Calculated properties

crystal & symmetry & method & lowest ω$_{opt}$(Γ) (< 0 if imaginary) [cm-1] \\
\hline
cubic YNbO$_{4}$ (yttrium orthoniobate) & No. 216 & WC & 47.68 \\